| crystal | symmetry | case | functional | theoretical direct band gap [eV] |
|---|---|---|---|---|
| Cd2OS | P3m1 | at 1.5 GPa | HSE06 hybrid DFT | 0.572 |
| In3Ga3Al2As8 | R3m | - | HSE06 hybrid DFT | 0.821 |
| SnGeSiO6 | P312 | -3% biaxial strain in the (0001) plane | optB88-vdW | 2.635 |
| diantimony pentasulfide (Sb2S5) | C2/c | - | r2SCAN0 | 1.966 |